AlNb2C (space group R-3m, No. 166) by r2SCAN meta-GGA -> mean density of states in a window of roughly ±0.2 eV centred on E_F 0.561 states/eV per atom, average v_F 4.212 10⁵ m/s
Si3GeTe4I4 (space group P1), -2.25% biaxial strain in the (010) plane by PET-OMat-S+D3(BJ) (machine-learned potential) (remark: without LO-TO splitting) -> highest-frequency Γ mode without LO–TO splitting 470 cm-1